Simulation summary

orthorhombic Li2HgSiO4 (space group Pmn21)
functional: HSE06
calculated band gap: 3.02 eV

monoclinic K2SeS4 (space group C2)
functional: HSE06+D3
calculated band gap: 2.58 eV

orthorhombic Rb2Na4MgSc4HfO12 (space group Pmma)
functional: HSE06
calculated band gap: 5.32 eV

kesterite Ag2ZnSiS4
functional: DD-r2SCANH with spin-orbit coupling
calculated band gap: 3.26 eV
experiment: Ag2ZnSiS4 (Pc): optical gap = 3.28 eV